chalcopyrite CdP2Si, +1.5% strain along [100], no Poisson relaxation
functional: r2SCAN
remark: without LO-TO splitting
ω_max(Γ): 469 cm-1

triclinic HfInNb3Pd (space group P1, triclinic)
functional: r2SCAN
remark: without LO-TO splitting
ω_max(Γ): 228 cm-1